Simulation summary

Task: estimate the r2SCAN result for Sc3InN2 in P63/mmc.
Answer: coefficient of thermal expansion (CTE) in the a direction at 300 K 8.9 ppm/°C, αb (300 K) 8.9 ppm/°C and lattice thermal expansion coefficient (1/c)(dc/dT) at 300 K 7.5 ppm/°C

Q: What does r2SCAN give for tetragonal ordered Ag2Se0.5S0.5 in P4mm?
A: The frequency of the highest polar LO mode is 286 1/cm.

Task: estimate the r2SCAN result for Hf6Ni16Ge7 in Fm-3m.
Answer: average phonon frequency of the Hf atoms 116 1/cm, average phonon frequency of the Ni atoms 196 1/cm and average phonon frequency of the Ge atoms 203 1/cm

Task: estimate the r2SCAN + spin-orbit coupling result for holes in GaAlP2 in P-4m2.
Answer: maximum S²σ/τ at 300 K 18 ×10¹⁰ W/(m K² s), maximum S²σ/τ at 600 K 51 ×10¹⁰ W/(m K² s) and maximum S²σ/τ at 900 K 90 ×10¹⁰ W/(m K² s)

Q: What does HSE06 + spin-orbit coupling give for valence-band holes in orthorhombic SiSeS in Ima2?
A: The Seebeck coefficient at 300 K and a carrier concentration of 1e+18 cm⁻³ is 644 μV/K, the Seebeck coefficient at 300 K and a carrier concentration of 1e+19 cm⁻³ is 446 μV/K, the Seebeck coefficient at 300 K and a carrier concentration of 1e+20 cm⁻³ is 251 μV/K and the Seebeck coefficient at 300 K and a carrier concentration of 1e+21 cm⁻³ is 75 μV/K.

Task: estimate the r2SCAN+rVV10 result for monoclinic Au2Rb6I3Br in C2/m.
Answer: theoretical VBM–CBM gap 3.5 eV

Q: What does HSE06 + spin-orbit coupling give for electrons in the conduction band of tetragonal ordered SrTe0.8Se0.2 in I4/mmm?
A: The maximum S²σ/τ at 300 K is 9.6 ×10¹⁰ W/(m K² s), the maximum S²σ/τ at 600 K is 26 ×10¹⁰ W/(m K² s) and the maximum S²σ/τ at 900 K is 48 ×10¹⁰ W/(m K² s).

Q: What does r2SCAN+U give for monoclinic potassium chromium trifluoride (KCrF3) in C2/m?
A: The phonon contribution to the Helmholtz free energy (T = 50 K) is 40 meV/atom, the phonon contribution to the Helmholtz free energy (T = 100 K) is 36 meV/atom, the phonon contribution to the Helmholtz free energy (T = 200 K) is 19 meV/atom, the phonon contribution to the Helmholtz free energy (T = 298 K) is -7 meV/atom, the phonon contribution to the Helmholtz free energy (T = 600 K) is -131 meV/atom and the phonon contribution to the Helmholtz free energy (T = 1000 K) is -352 meV/atom.